Simulation summary

With r²SCAN, we obtain for the (311) surface of NdN (Fm-3m) (ending in half a plane of Nd over N) (remark: 4f levels left out) an average surface stress (fxx + fyy)/2 (positive in tension) of 0.3 N/m.
Calculations on the (100) surface of tetragonal Pt5ZnP (No. 123) (a half-occupied layer of Pt2Zn termination above Pt3P) with r²SCAN yield an average surface stress (fxx + fyy)/2 (positive in tension) of 2.0 N/m.
Calculations on the (001) surface of monoclinic La5Bi2O12 (No. 12) (a half-occupied layer of Bi termination above 2 O) with r²SCAN yield an average surface stress (fxx + fyy)/2 (positive in tension) of 4.0 N/m.
Calculations on the (10-10) surface of Mn3Fe2Si3 (P63/mcm) (ending in Si over Fe) with r²SCAN yield an average surface stress (fxx + fyy)/2 (positive in tension) of 2.0 N/m.
With r2SCAN+rVV10, we obtain for the (201) surface of As2TeSe2 (C2/m) (ending in Se over Se and AsTe) an average surface stress (fxx + fyy)/2 (positive in tension) of 0.1 N/m.
Calculations on the (001) surface of NiV2Te2O10 (P-1) (ending in O over O and V) with r2SCAN+U yield an average surface stress (fxx + fyy)/2 (positive in tension) of 0.4 N/m.
With r2SCAN+U, we obtain for the (010) surface of orthorhombic Na2TiCl4 (No. 55) (Cl termination above Na) an average surface stress (fxx + fyy)/2 (positive in tension) of -0.1 N/m.
With r²SCAN, we obtain for the (001) surface of orthorhombic Rb2O2 (rubidium peroxide) (No. 71) (Rb termination above 2 O) an average surface stress (fxx + fyy)/2 (positive in tension) of 0.0 N/m.
With r²SCAN, we obtain for the (110) surface of tetragonal Mg4RhCu (No. 97) (a half-occupied layer of Mg termination above Mg) an average surface stress (fxx + fyy)/2 (positive in tension) of 0.5 N/m.
With r²SCAN, we obtain for the (100) surface of UNi4Sn (F-43m) (ending in half a plane of U over 2 Ni) an average surface stress (fxx + fyy)/2 (positive in tension) of 2.6 N/m.
With r²SCAN, we obtain for the (110) surface of orthorhombic Cu3PSe2S2 (No. 31) (Cu termination above Se) an average surface stress (fxx + fyy)/2 (positive in tension) of -0.5 N/m.
Calculations on the (100) surface of orthorhombic Y6Ru2In (No. 71) (Y termination above Y and Y2Ru2In) with r²SCAN yield an average surface stress (fxx + fyy)/2 (positive in tension) of 0.3 N/m.
With r²SCAN, we obtain for the (001) surface of tetragonal Hf2Hg (No. 139) (a half-occupied layer of Hg termination above Hf) an average surface stress (fxx + fyy)/2 (positive in tension) of 3.3 N/m.
With r²SCAN, we obtain for the (20-1) surface of monoclinic Y2Co (No. 12) (Y termination above Y and Co) an average surface stress (fxx + fyy)/2 (positive in tension) of 0.6 N/m.
With r²SCAN, we obtain for the (110) surface of orthorhombic EuPdGa3 (No. 63) (Ga termination above 2 Ga) an average surface stress (fxx + fyy)/2 (positive in tension) of 1.0 N/m.
With r2SCAN+rVV10, we obtain for the (130) surface of orthorhombic CsLa2CuSe4 (No. 63) (a half-occupied layer of Cu termination above Cs) an average surface stress (fxx + fyy)/2 (positive in tension) of 0.6 N/m.